First-principles data

We ran RPBE on r2SCAN+rVV10 geometries on a short-circuited CoSi2(001)/Hf0.5Zr0.5O2(001)/CoSi2(001) capacitor with a ferroelectric Pca2_1 film and Si-terminated electrodes (8 cation planes thick, ordered alloy, fluorite-type CoSi2 strained to fit the film, abrupt single-domain model, polarization counted from cubic fluorite, with 1/2 O added for each outermost cation at its top interface, polarized toward the top interface) (remark: not checked against measurements; the electrode is strained by up to 5.1%) and found that its change in electron barrier height at the top interface relative to the stoichiometric interface is -0.42 eV.